{"compound": "B1 lithium chloride", "system": "(110) surface, film thickness 9.1 Å", "method": "HSE06@PBE", "ionization potential [eV]": 7.7}
{"compound": "lithium fluoride", "system": "(001) surface, film thickness 13.7 Å", "method": "PBE+D3(BJ)", "ionization potential [eV]": 7.8, "observed": "LiF (Fm-3m): ionisation energy = 12 eV (approximate value, top of F 2p valence band)"}